Relaxed structures from a DFT study of one He atom on free-standing monolayer h-BN with a 13-atom hole (the three rings about one B) whose 9 rim atoms each carry one H

They can include metastable forms, forms that only their symmetry keeps from distorting, and reference structures, such as a clean host or a free molecule. Many lattices were held, and may come from another functional. Learned potentials proposed many of the starting structures, and made any amorphous part.

A sheet (41 B, 9 H, 1 He and 42 N atoms), relaxed in r2SCAN+rVV10:
93
Lattice="14.9898 8.6544 0 -14.9898 8.6544 0 0 0 14" pbc="T T F"
H 1.25 2.663 6.291
H -1.249 2.657 6.362
N -1.247 3.663 6.412
N 1.247 3.668 6.353
B 0 4.351 6.42
H -12.242 10.238 6.407
B 3.781 2.183 6.489
N 3.757 3.608 6.49
B -2.496 4.33 6.543
B 2.499 4.335 6.453
N 0 5.791 6.522
N 2.502 5.777 6.538
N -3.751 3.602 6.632
N 6.248 3.608 6.645
B 5.004 4.334 6.589
N -2.5 5.774 6.595
N 4.999 5.773 6.632
B -1.25 6.498 6.594
B 1.251 6.5 6.568
B 3.748 6.494 6.615
B -9.993 8.652 6.645
N -9.991 10.104 6.585
B -8.737 10.821 6.638
H -2.736 1.58 6.721
B -3.773 2.179 6.721
N -6.244 3.606 6.721
B -7.494 4.327 6.725
B -4.999 4.33 6.671
B 7.496 4.328 6.732
N -9.979 5.762 6.741
N -7.49 5.768 6.701
N -4.996 5.77 6.661
B -11.229 6.484 6.749
B -8.739 6.489 6.703
B -6.244 6.491 6.682
B -3.746 6.492 6.652
B 6.246 6.492 6.712
N -11.201 7.905 6.692
N -8.74 7.933 6.669
N -6.245 7.933 6.688
N -3.748 7.933 6.699
N -1.25 7.938 6.679
N 1.251 7.939 6.66
N 3.749 7.935 6.68
N 6.246 7.934 6.741
H -12.072 8.411 6.685
B -7.494 8.653 6.678
B -4.996 8.654 6.717
B -2.499 8.655 6.731
B 0 8.654 6.714
B 2.5 8.656 6.703
B 4.998 8.655 6.727
N -7.493 10.097 6.684
B -6.246 10.816 6.746
N 7.491 5.769 6.761
B 8.738 6.488 6.847
N 8.74 7.933 6.845
B 7.495 8.653 6.787
N -4.997 10.095 6.766
N -2.5 10.094 6.816
N 0 10.095 6.808
N 2.499 10.096 6.771
N 4.997 10.096 6.759
N 7.495 10.097 6.779
N 9.996 10.102 6.809
B -3.75 10.816 6.833
B 1.25 10.81 6.824
B 3.749 10.818 6.78
B 6.247 10.817 6.765
B 8.741 10.82 6.769
N -6.25 12.257 6.786
N 3.75 12.257 6.803
N 6.25 12.257 6.755
B 2.501 12.983 6.842
B 5.001 12.979 6.767
N 2.544 14.403 6.814
H 1.671 14.904 6.829
N 9.976 5.759 6.923
B 9.993 8.652 6.9
B -1.251 10.809 6.866
N -3.752 12.254 6.912
N 1.245 12.255 6.893
B -5.003 12.976 6.879
B 11.222 6.48 7.029
N 11.194 7.904 7.036
N -1.246 12.251 6.973
B 0 12.942 6.989
B -2.505 12.977 7.004
H 12.064 8.409 7.087
H 0.003 14.135 7.085
N -2.553 14.395 7.103
H -1.681 14.895 7.168
He 0.06 0.103 7.709

A sheet (41 B, 9 H, 1 He and 42 N atoms), relaxed in r2SCAN+rVV10:
93
Lattice="14.9898 8.6544 0 -14.9898 8.6544 0 0 0 14" pbc="T T F"
H 1.25 2.664 6.548
H -1.25 2.658 6.63
N 1.247 3.669 6.614
N -1.248 3.663 6.684
B 2.499 4.336 6.721
B 0 4.351 6.691
H -12.241 10.238 6.665
B 3.781 2.183 6.757
N 3.756 3.608 6.761
B -2.496 4.329 6.827
N 0 5.791 6.801
N 2.502 5.778 6.814
B 1.251 6.5 6.848
N -3.751 3.601 6.92
N 6.247 3.607 6.931
B 5.003 4.334 6.869
N -2.5 5.773 6.885
N 4.999 5.773 6.914
B -3.746 6.491 6.946
B -1.25 6.498 6.881
B 3.748 6.494 6.896
N 1.251 7.939 6.944
B -9.993 8.652 6.923
N -9.991 10.104 6.862
B -8.737 10.821 6.922
H -2.736 1.579 7.006
B -3.773 2.178 7.009
N -6.244 3.605 7.018
B -7.494 4.327 7.02
B -4.999 4.329 6.965
B 7.495 4.327 7.022
N -9.979 5.761 7.025
N -7.49 5.768 6.993
N -4.996 5.769 6.956
B -11.229 6.483 7.026
B -8.739 6.489 6.991
B -6.244 6.49 6.977
B 6.245 6.492 7.002
N -11.202 7.905 6.965
N -8.741 7.933 6.955
N -6.245 7.933 6.983
N -3.748 7.933 6.994
N -1.251 7.937 6.97
N 3.749 7.935 6.967
N 6.246 7.933 7.036
H -12.073 8.41 6.954
B -7.494 8.653 6.969
B -4.997 8.653 7.012
B -2.5 8.654 7.023
B 0 8.654 7
B 2.5 8.656 6.989
B 4.997 8.654 7.02
N -7.494 10.096 6.976
B -6.246 10.816 7.038
N 6.25 12.257 7.05
N 7.49 5.768 7.054
B 8.737 6.488 7.14
N 8.74 7.932 7.14
B 7.495 8.653 7.084
N -4.998 10.095 7.059
N -2.5 10.093 7.106
N -0.001 10.094 7.093
N 2.499 10.095 7.057
N 4.997 10.096 7.056
N 7.495 10.096 7.078
N 9.996 10.102 7.103
B -3.75 10.815 7.124
B 1.25 10.81 7.108
B 3.749 10.817 7.071
B 6.247 10.816 7.062
B 8.741 10.819 7.066
N -6.25 12.256 7.077
N 3.75 12.257 7.09
B 2.501 12.982 7.121
B 5.001 12.978 7.056
N 2.543 14.402 7.086
H 1.67 14.904 7.097
N 9.975 5.759 7.214
B 9.993 8.651 7.193
B -1.251 10.808 7.151
N -3.752 12.253 7.201
N 1.245 12.254 7.173
B -5.004 12.975 7.169
B 11.222 6.479 7.318
N 11.194 7.903 7.328
He -14.975 8.656 7.263
N -1.246 12.251 7.256
B 0 12.941 7.269
B -2.505 12.977 7.29
H 12.065 8.408 7.378
H 0.003 14.135 7.364
N -2.553 14.395 7.388
H -1.681 14.895 7.452
